Calculated properties

DFT-r2SCAN predicts that AlRuSc4 [C2/c] has an orbital-resolved DOS at E_F for Sc 3d (eV⁻¹ per Sc atom) of 1.00, an orbital-resolved DOS at E_F for Ru 4d (eV⁻¹ per Ru atom) of 0.29 and an orbital-resolved DOS at E_F for Al 3p (eV⁻¹ per Al atom) of 0.50.

r2SCAN+rVV10 gives La2BaTe3 [Immm] a 450 nm reflectance of 18 %, a 550 nm reflectance of 9 %, a 633 nm reflectance of 15 % and a 650 nm reflectance of 18 %.